Calculations on GaO [P63mc] with GFN1-xTB (tight binding) yield an E − E(Immm) of 572.2 meV/atom.